First-principles data

K2Hg2BiSb (P-6m2, no. 187), point defect In_Hg (next to 3 Sb), 1/8 substitution
functional: GGA-PBEsol
remark: doubtful
length of lattice vector c: 10.10 angstrom

gallium arsenide (GaAs) (I-4m2, no. 119), point defect Ge_As, +1% equibiaxial strain parallel to (001), Ge doping level 25%
functional: GGA-PBE
remark: doubtful
length of lattice vector c: 5.761 angstrom
atomic volume change ΔΩ/Ω0: 0.747 %

scheelite-type calcium selenate, point defect H_O, 1/16 substitution
functional: r²SCAN
length of lattice vector c: 11.60 angstrom
average distance from the dopant site to its nearest neighbor: 2.073 angstrom
atomic volume change ΔΩ/Ω0: 1.057 %

t-hafnium oxide, point defect Si_Hf, +3% equibiaxial strain parallel to (001), Si doping level 25%
functional: GGA-PBEsol
remark: doubtful
length of lattice vector c: 4.985 angstrom
atomic volume change ΔΩ/Ω0: -1.825 %

BaSrZr2O6 (P4/mmm, no. 123)
functional: GGA-PBEsol
remark: doubtful
length of lattice vector c: 8.313 angstrom

LiCo6P4 (P-6m2, no. 187), point defect Te_P (9-fold site), 25% Te doping
functional: r²SCAN
remark: doubtful
length of lattice vector c: 3.317 angstrom

SnSi4C5 (I-4m2, no. 119), point defect B_C (site 3 of 3), 20% B doping
functional: GGA-PBE
length of lattice vector c: 23.57 angstrom
⟨d⟩ from the doped site to its 4 NNs: 2.147 angstrom
atomic volume change ΔΩ/Ω0: 3.352 %

InGa3Se4 (P3m1, no. 156), point defect Al_In, 1/4 substitution
functional: r²SCAN+D3(BJ)
remark: doubtful
length of lattice vector c: 16.25 angstrom
atomic volume change ΔΩ/Ω0: -1.034 %